amorphous indium zinc oxide with an atomic In:Zn ratio of 1:5, O atom (bonded to 4 Zn; 2.93 Å from the defect) at an O vacancy holding two H (charge 0; as two H on metals; the missing O was bonded to 2 In and 2 Zn; nearest metals Zn at 1.9 Å, In at 2.2 Å, In at 2.5 Å, Zn at 2.7 Å and Zn at 3.6 Å) | r2SCAN (remark: not checked against measurements; a learned potential made the glass; with the core hole its sign may differ) | initial-state O 1s binding-energy shift (relative to its element's mean in the defect-free film) 0.02 eV | initial-state O 1s binding-energy shift (relative to the same atom without the defect) -0.01 eV
gas-phase dissociative electron attachment e⁻ + InMe(NMe3) → In(NMe3)⁻ (as loosely held pieces) + CH3 | r2SCAN-D4//ωB97X-D3(BJ) (remark: not checked against measurements; another form is lower in this method) | thermochemical threshold energy at 0 K 1.92 eV
monoclinic HfO2 (P21/c), S on O's site next to Ti on Hf's site, charge -2, spin 1, on the O site with 3 Hf at a mean 2.08 Å, about C1 symmetry, nucleus: S with 1 Ti at 2.33 Å and 3 Hf at 2.36 to 3.07 Å, part of the defect, 2.33 Å from the atom with the most spin | r2SCAN on HSE06 geometries (remark: the isotropic part lacks core polarization) | isotropic ³³S hyperfine coupling a -5.35 MHz | axial ³³S hyperfine coupling b (A∥ = a + 2b) 0.26 MHz
HfSiO$_4$ (#141), Ni on the Hf site (Ni$_{Hf}$), spin state with total moment 2 μB for defect charge 0 and 3 μB for defect charge -1 | r2SCAN (remark: one charge would lose its carrier to a band; such values missed their lab check) | relaxation energy (charge -1, from the geometry of charge 0) 5.17 eV
ligand-exchange intermediate for YCl$_3$(g) + AlI$_3$(g) → YCl$_2$I(g) + AlClI$_2$(g), singlet, with both the reactant and the product bonds | ωB97M-V//ωB97X-D3(BJ) (remark: not checked against measurements) | enthalpy at 298 K relative to the separated reactants -158.8 kJ/mol
OsSi (#221), freestanding 1.03-nm-thick (100)-oriented thin film, 7 atomic layers, symmetric Si termination | r2SCAN (remark: this method missed its lab check on elements' work functions; magnetic here, unlike the bulk, perhaps spuriously) | work function 5.19 eV
individual platinum atom adsorbed on the (110) surface of tungsten under an equibiaxial compressive strain of 3% | RPBE (remark: the same calculation in r2SCAN+rVV10 missed its lab check on metal adatoms) | adsorption energy from the free atom (negative if bound) -5.865 eV
reaction H2* → 2 H* on Si-terminated tetragonal WSi2(112) precovered with 4.8 CH per nm², slab area 1.24 × 10⁻¹⁴ cm² per cell | RPBE//rev-vdW-DF2 (remark: the surface itself rearranges; it binds differently on the clean surface) | energy of the transition state less that on the clean surface, both relative to the gas 0.04 eV
hydrogenated amorphous silicon carbide (SiC:H) with 42% H (modelled as Si40C44H60), reaction Si-Si + H2S → Si-SH + H-Si of one molecule with one Si-Si bond, at one 2.21 Å bond picked for a low transition state, with the attacked Si bonded to 1 H, 2 C and 1 Si, and the leaving Si to 3 C and 1 Si at angles of 88°, 100° and 115° to the bond, before the molecule comes | r2SCAN+rVV10 (remark: the glass is a bond-switching model) | Bader charge of the attacked Si 1.71 e | Bader charge of the leaving Si 2.24 e
HfZrO$_4$ (#7), W–H complex (W$_{Hf}$–H$_{i}$), polar orthorhombic phase, Hf and Zr in alternate (001) planes, charge 0, spin 1/2, about C1 symmetry, nucleus: W with 1 H at 1.65 Å and 7 O at 2.05 to 2.22 Å, part of the defect and with the most spin | PBEsol on HSE06 geometries | net spin on the atom (in its Voronoi cell) 0.709 electrons
amorphous In-Ga-Zn-O (In:Ga:Zn = 2:1:1), In atom (bonded to 5 O; to 6 O without the defect; 3.88 Å from the defect) at an O vacancy (charge +2; the missing O was bonded to 1 In and 2 Ga; nearest metals Ga at 1.7 Å, Ga at 2.2 Å, In at 2.3 Å, Zn at 3.1 Å and In at 3.3 Å) | LAK on r2SCAN geometries (remark: such values missed their lab check, which had only other elements; a learned potential made the glass; includes a lasting rearrangement of the glass; the sign means little, as η is near 1) | quadrupole coupling C_Q of ¹¹⁵In 278 MHz
clean (2×2)-reconstructed GaAs(111)A surface, neutral O atom on As's site, slab model with a 1.66 nm² lateral cell | r2SCAN+rVV10 | Bader charge of the O atom (in the sixth atomic layer) -1.30 e
oxygen vacancy near the interface of (0001)-oriented GaN with HfO$_2$, 3.3 Å deep in a-HfO$_2$ on Ga-face GaN (0001), interface 1, 4 Hf neighbours | HSE06 (remark: one site in one model; not converged with the cell's size; this method missed its lab check) | effective correlation energy U (charge 0) 1.05 eV | effective correlation energy U (charge -1) -0.36 eV
unsupported orthorhombic GeO$_2$(100) film (α-PbO$_2$ type, Pbcn, 6 cation layers), Miller indices referred to a 4.3 × 5.3 × 4.8 Å cell, 1 HF adsorbed per 25 Å² surface cell on each side | r2SCAN+rVV10 (remark: not checked against measurements) | mean cation Bader charge in cation layer 1 (counted from the surface, mean of both faces) 2.54 e | mean cation Bader charge in cation layer 2 (counted from the surface, mean of both faces) 2.58 e | mean cation Bader charge in cation layer 3 (counted from the surface, mean of both faces) 2.59 e
hydroxylated (0001) surface of wurtzite ZnO with 5.6 bridging OH groups per nm², surface Zn atom (bonded to 3 O, and to F of the adsorbate; 1.4 Å below the adsorbate-free surface's top heavy atom) beside intact adsorbed MoF6, adsorbate coverage of 0.92 per nm² | r2SCAN ΔSCF on r2SCAN+rVV10 geometries (remark: its lab check passed, but had no case like this; the slab has an unscreened polarization field; partly dissociated, with a bond stretched by over 18%; the slab's own field lowers the top's lines by roughly 0.2 eV against the substrate's; a bond of the surface opens) | core-level Zn 2p3/2 binding-energy shift (relative to the substrate's own line) -0.06 eV | initial-state part of the Zn 2p3/2 shift (relative to the substrate's own line) -0.41 eV
[Sc(HSO$_4$)(H$_2$O)$_6$]²⁺ = [Sc(SO$_4$)(H$_2$O)$_5$]⁺ + H$_2$O + H⁺ (aqueous), ligand, in any protonation state: sulfate | ωB97M-V/SMD//B3LYP-D4 with 12 explicit outer waters plus a DLPNO-CCSD(T) correction found without them (remark: the same calculation in ωB97M-V/SMD missed its lab check; the method's mean absolute error on like measurements is 1.9 log units) | pKa at 25 °C -4.9
third transition state in the aqueous cleavage of the Si-Si bond of Si(OH)3-SiH2F (a cluster model of silicon) by HF, 3 further explicit waters, etchant at 1 mol/L, associative path; at this point: 3 H transfers | ωB97M-V/SMD//B3LYP-D4 | intrinsic atomic orbital charge on the central Si 1.98 e | intrinsic atomic orbital charge on the leaving Si 0.43 e
hydrogenated amorphous silicon, with 10% H (modelled as H12Si108), reaction Si-Si + HCl → Si-Cl + H-Si of one molecule with one Si-Si bond, at one 2.29 Å bond picked as typical, with the attacked Si bonded to 1 H and 3 Si, and the leaving Si to 4 Si at angles of 103°, 113° and 123° to the bond | r2SCAN+rVV10 (remark: a learned potential made the glass; some cells of the glass have a lower form; the attacked bond doesn't fully break) | zero-point correction to the transition-state energy (relative to the free gas and the empty glass) -0.04 eV
HfC (#225), vacancy-mediated migration of W, occupying the Hf lattice site, associated with a missing Hf atom | r2SCAN | Bader charge of W (at the transition state) 1.65 e | magnetic moment of W (at the transition state) 0 μB | relaxation volume (at the transition state) 5.8 Å³ | shortest W-C distance (at the transition state) 1.94 Å
amorphous Ga-Zn oxide (Ga:Zn = 1:1), Zn atom (neighbours O at 1.92, 1.95, 2.02 and 2.11 Å; nearest metal Ga at 2.83 Å; 3.29 Å from the defect) at an O vacancy (charge +2; the missing O was bonded to 3 Ga; nearest metals Ga at 1.8 Å, Ga at 1.8 Å, Ga at 2.3 Å, Zn at 3.3 Å and Zn at 3.4 Å) | r2SCAN (remark: such values missed their lab check; a learned potential made the glass; includes a lasting rearrangement of the glass) | quadrupole coupling C_Q of ⁶⁷Zn -20.9 MHz | field-gradient asymmetry η 0.62
w-AlN, Sc–Si complex (Sc$_{Al}$–Si$_{Al}$), charge 0, spin 1/2, about C1 symmetry, nucleus: Al with 4 N at 1.87 to 1.90 Å, 5.32 Å from the atom with the most spin | r2SCAN on HSE06 geometries (remark: the sign means little, as η is near 1) | quadrupole coupling eQVzz/h of ²⁷Al 2.03 MHz
one additional F atom incorporated in an amorphous Al$_{60}$Ti$_{40}$ matrix, one simulation box, in the deepest energy well, surrounded by Ti at 2.05, 2.05, 2.11 and 2.14 Å | r2SCAN (remark: a learned potential made the glass) | Bader charge of F -0.88 e | rough partial volume of F 8.7 Å³ | change in the cell's magnetic moment on adding F 0.37 μB | largest displacement of a host atom (one of Al) 0.51 Å
H-terminated 4H-SiC(11$\bar{2}$0), reaction NH3(g) + H* → NH2* + H2(g) (exchange with a surface group; the two bonds swap partners) at a surface Si atom, simulation box cross-sectional area: 1.07 nm2 | rev-vdW-DF2//r2SCAN+rVV10 (remark: not checked against measurements) | activation barrier (from the adsorbed state) 2.24 eV | transition-state energy (relative to the separated reactants) 2.06 eV | reverse barrier (from the adsorbed products) 2.50 eV | overall barrier (largest rise from any state to a later one, desorption included) 2.24 eV
amorphous In-Ga-Zn oxide (In:Ga:Zn = 1:1:4), Zn atom (neighbours O at 1.95, 2.00, 2.00 and 2.13 Å; H at 1.86 Å; nearest metal Zn at 2.95 Å; 1.86 Å from the defect) at interstitial H (charge -1; as H on metal; nearest metals Zn at 1.9 Å, In at 1.9 Å, Zn at 2.2 Å, Zn at 2.5 Å and Zn at 3.2 Å) | HSE06 on r2SCAN geometries (remark: such values missed their lab check; a learned potential made the glass; usually not the lowest form at this charge; includes a lasting rearrangement of the glass) | quadrupole coupling C_Q of ⁶⁷Zn -10.2 MHz | field-gradient asymmetry η 0.70